Q: What does PBEsol give for a (100) film of Ga₂Rh₂Y (≈8-Å-thick layer with the outermost Ga substituted by Zn, indices in the ordered crystal's lattice basis)?
A: The mean distance to the nearest neighbour is 2.533 Å, the height between the outermost atoms is 7.097 Å and the distance from a replaced site to the nearest atom of the rest of the film is 2.478 Å.

Q: What does SG4 give for the (3 1 1) facet of cubic calcium fluoride (9.8 Å thick film)?
A: The calculated band gap is 5.96 eV.
In experiments on bulk CaF2 (Fm-3m), the band gap is 12.6 eV.

Q: What does AM05 give for Sn2Ge13Si (space group Cm)?
A: The density of states within about 0.4 eV of the Fermi level is 0.051 states/eV per atom.

Task: estimate the HSE06 result for Ta6NbN7 (space group Amm2).
Answer: density of states within about 0.4 eV of the Fermi level 0.027 states/eV per atom